First-principles data

* (001)-oriented Fe2MgAs2 surface in P-4m2, no. 115: r²SCAN (remark: may be polar) E_surf 1.11 J m⁻²
* (001)-oriented Sc2Mn5S8 surface in I-4m2, no. 119: r²SCAN (remark: may be polar) E_surf 1.41 J m⁻²
* (01-11)-oriented InRh5Ca3 surface in P-3m1, no. 164: r²SCAN E_surf 1.41 J m⁻²
* 9R-BaMnO3 in R-3m, (10-11) surface: r2SCAN+U E_surf 0.87 J m⁻²
* (112)-oriented SeO2 surface in P41212, no. 92: r2SCAN+rVV10 (remark: perhaps lowered by a distortion) E_surf 0.31 J m⁻²
* (101)-oriented RhLiGeO4 surface in Imma, no. 74: r²SCAN E_surf 1.27 J m⁻²
* (010)-oriented ordered BeGe0.5Si0.5N2 surface in Pc, no. 7: r²SCAN E_surf 2.28 J m⁻²
* (113)-oriented IrRh3Sc4 surface in P4/mmm, no. 123: r²SCAN E_surf 2.01 J m⁻²
* (10-14)-oriented Zn2Mg5Se7 surface in P3m1, no. 156: r2SCAN+rVV10 (remark: may be polar) E_surf 0.61 J m⁻²
* (010)-oriented In3Cu2Pt3 surface in Cmcm, no. 63: r²SCAN E_surf 1.12 J m⁻²
* (120)-oriented Ga2MgGeN4 surface in Pmn21, no. 31: r²SCAN E_surf 1.87 J m⁻²
* (100)-oriented InCdHgAgS4 surface in I-4, no. 82: r2SCAN+rVV10 E_surf 0.76 J m⁻²
* (111)-oriented InMgS2 surface in Fd-3m, no. 227: r²SCAN E_surf 0.14 J m⁻²
* (0001)-oriented Al2Co3Ge2 surface in R-3m, no. 166, no spin: r²SCAN E_surf 0.90 J m⁻²
* (011)-oriented AlMg2Y2LiB12 surface in Pmm2, no. 25: r²SCAN E_surf 2.04 J m⁻²
* (0001)-oriented Hf2ON2 surface in P-3c1, no. 165: r²SCAN E_surf 2.07 J m⁻²
* (11-2)-oriented PrK2SbS4 surface in Cm, no. 8: r2SCAN+rVV10 (remark: perhaps lowered by a distortion) E_surf 0.38 J m⁻²
* (102)-oriented Al2ZnSiN4 surface in Pmc21, no. 26: r²SCAN E_surf 2.88 J m⁻²
* (13-2)-oriented W4Sc2Si3C3 surface in C2/m, no. 12: r²SCAN E_surf 1.57 J m⁻²
* (116)-oriented PtNiS2 surface in I4122, no. 98, no spin: r²SCAN E_surf 1.07 J m⁻²
* Sc9Mg3O2 in P-3m1, (10-11) surface: r²SCAN E_surf 1.23 J m⁻²
* (001)-oriented Au2Bi4O9 surface in P-421c, no. 114: r²SCAN E_surf 0.37 J m⁻²
* (130)-oriented TiHfO surface in Cmmm, no. 65: r²SCAN E_surf 1.87 J m⁻²
* (01-12)-oriented HgGeTe surface in P3m1, no. 156: r2SCAN+rVV10 E_surf 0.37 J m⁻²
* (110)-oriented VTa2B2 surface in P4/mbm, no. 127: r²SCAN E_surf 3.83 J m⁻²
* (110)-oriented ordered Hg0.5Zn0.5O surface in I-4m2, no. 119: r2SCAN+rVV10 E_surf 0.49 J m⁻²
* Bi8TiF6 in P1, (011) surface: r²SCAN (remark: perhaps lowered by a distortion) E_surf 0.12 J m⁻²
* Co10Al3B8 in Immm, (010) surface: r²SCAN E_surf 2.04 J m⁻²
* (20-1)-oriented Cr2NiO7 surface in P21/c, no. 14: r2SCAN+U E_surf 0.42 J m⁻²
* (2-1-13)-oriented HfMnBi2O6 surface in R3, no. 146: r2SCAN+U E_surf 0.84 J m⁻²
* (0001)-oriented BaGeTeO6 surface in P312, no. 149: r²SCAN E_surf 0.94 J m⁻²
* (102)-oriented ordered In0.25Ga0.75As surface in I-42m, no. 121: r²SCAN E_surf 0.66 J m⁻²